{"compound": "K2RuO4", "space_group": "Pnma", "method": "r2SCAN meta-GGA", "electron effective mass along the a axis [m₀]": 24}
{"compound": "SnGeI4", "space_group": "P2/m", "method": "r2SCAN+rVV10", "effective mass of electrons along the crystallographic c axis [m₀]": 0.25, "me* along b [m₀]": 0.26, "electron effective mass along the a axis [m₀]": 1.5}
{"compound": "NaW2O5(AsO4)", "space_group": "P212121", "method": "r2SCAN meta-GGA", "electron effective mass along the a axis [m₀]": 0.63, "effective mass of electrons along the crystallographic c axis [m₀]": 5.3, "me* along b [m₀]": 12}
{"compound": "β-MoO3", "space_group": "P21/c", "method": "r2SCAN meta-GGA", "effective electron mass at 2° to the c direction [m₀]": 0.33, "me* along b [m₀]": 1.3, "effective electron mass at 2° to the a* axis [m₀]": 1.4}